Calculated properties

Al-doped t-ZrO2 (P42/nmc) with 6.25% cation substitution, 1.56% charge-compensating and 1.56% uncompensated O vacancies per O site, fully relaxed, single Zr30Al2O62 SQS; GGA-PBEsol (remark: not checked against measurements); shortest edge of the pseudocubic cell: 5.045 Å; middle edge of the pseudocubic cell: 5.048 Å; longest edge of the pseudocubic cell: 5.157 Å
tetragonal P42/nmc ZrO2 with Sr and W substituting 3.12% and 3.12% of the cations, respectively, fully relaxed, single Zr30SrWO64 SQS; GGA-PBEsol (remark: not checked against measurements); shortest edge of the pseudocubic cell: 5.084 Å; middle edge of the pseudocubic cell: 5.094 Å; longest edge of the pseudocubic cell: 5.205 Å
yttrium-doped Hf0.5Zr0.5O2, antipolar orthorhombic phase (Pbca), 6.25% of cation sites doped, 1.56% of oxygen sites vacant as compensation, fully relaxed, single Hf15Zr15Y2O63 SQS; LDA; shortest edge of the pseudocubic cell: 4.984 Å; middle edge of the pseudocubic cell: 5.044 Å; longest edge of the pseudocubic cell: 5.204 Å
HfO2 in the orthorhombic Pbcn structure with 12.5% Lu and 12.5% Nb substitution on the cation sublattice, fully relaxed, single Hf24Lu4Nb4O64 SQS; r²SCAN (remark: not checked against measurements); shortest edge of the pseudocubic cell: 4.914 Å; middle edge of the pseudocubic cell: 5.228 Å; longest edge of the pseudocubic cell: 5.752 Å
antipolar orthorhombic (Pbca) ZrO2 with Sb on 12.5% of the cation sites and compensating vacancies on 3.12% of the O sites, stress-free, one quasi-random Zr28Sb4O62 cell; GGA-PBEsol (remark: not checked against measurements); shortest edge of the pseudocubic cell: 5.077 Å; middle edge of the pseudocubic cell: 5.124 Å; longest edge of the pseudocubic cell: 5.260 Å
calcium-doped HfO2, antipolar orthorhombic phase (Pbca), 6.25% of cation sites doped, 3.12% of oxygen sites vacant as compensation, fully relaxed, single Hf30Ca2O62 SQS; r²SCAN (remark: not checked against measurements); shortest edge of the pseudocubic cell: 5.007 Å; middle edge of the pseudocubic cell: 5.102 Å; longest edge of the pseudocubic cell: 5.247 Å
Y-substituted m-phase HfO2 (P21/c) with an Y cation fraction of 6.25% and a compensating O-vacancy fraction of 1.56%, coherent with the (001) plane of the polar phase at -3% biaxial strain, in its own most stable orientation, one SQS supercell (Hf30Y2O63); GGA-PBEsol (remark: not checked against measurements); shortest edge of the pseudocubic cell: 4.882 Å; middle edge of the pseudocubic cell: 5.084 Å; longest edge of the pseudocubic cell: 5.408 Å
ZrO2 in the tetragonal P42/nmc phase with 3.12% tellurium substitution on the cation sublattice, fully relaxed, single Zr31TeO64 SQS; LDA (remark: not checked against measurements); shortest edge of the pseudocubic cell: 5.039 Å; middle edge of the pseudocubic cell: 5.039 Å; longest edge of the pseudocubic cell: 5.116 Å
monoclinic ZrO2, space group P21/c, with La on 6.25% and Nb on 6.25% of cation sites, fully relaxed, single Zr28La2Nb2O64 SQS; r²SCAN+rVV10 (remark: not checked against measurements); shortest edge of the pseudocubic cell: 5.154 Å; middle edge of the pseudocubic cell: 5.264 Å; longest edge of the pseudocubic cell: 5.298 Å
erbium-doped Hf0.5Zr0.5O2, antipolar orthorhombic phase (Pbca), 18.8% of cation sites doped, 4.69% of oxygen sites vacant as compensation, fully relaxed, single Hf13Zr13Er6O61 SQS; GGA-PBEsol (remark: not checked against measurements; the antipolar phase is strongly distorted; a more distorted form of the stress-free antipolar phase is lower); shortest edge of the pseudocubic cell: 5.086 Å; middle edge of the pseudocubic cell: 5.131 Å; longest edge of the pseudocubic cell: 5.208 Å
Mg-substituted m-phase Hf0.5Zr0.5O2 (P21/c) with a Mg cation fraction of 6.25% and a compensating O-vacancy fraction of 3.12%, coherent with the (001) plane of the polar phase at -2% biaxial strain, in its own most stable orientation, one SQS supercell (Hf15Zr15Mg2O62); LDA (remark: not checked against measurements); shortest edge of the pseudocubic cell: 4.902 Å; middle edge of the pseudocubic cell: 5.063 Å; longest edge of the pseudocubic cell: 5.318 Å
Ca-substituted m-phase ZrO2 (P21/c) with a Ca cation fraction of 3.12% and a compensating O-vacancy fraction of 1.56%, coherent with the (001) plane of the polar phase at 0% biaxial strain, in its own most stable orientation, one SQS supercell (Zr31CaO63); LDA (remark: not checked against measurements); shortest edge of the pseudocubic cell: 5.020 Å; middle edge of the pseudocubic cell: 5.214 Å; longest edge of the pseudocubic cell: 5.251 Å